At the r2SCAN+rVV10 level, selenium disulfide in C2 (remark: doubtful: the cell and its end members may not have kept one structure) shows a mixing energy relative to Se and S in the P3221 structure of 21.14 meV atom⁻¹.
At the PBE+D3(BJ) level, Se2S in P1 (remark: doubtful: the cell and its end members may not have kept one structure) shows a mixing energy relative to Se and S in the P3221 structure of 27.22 meV atom⁻¹.